| Compound | Symmetry | Case | Theory | Greatest oxygen-17 NMR shielding span [ppm] |
|---|---|---|---|---|
| calcium zirconium vanadium oxide (CaZrV2O8) | No. 119 | element: O | an NMR calculation (GIPAW in r²SCAN-L) | 590 |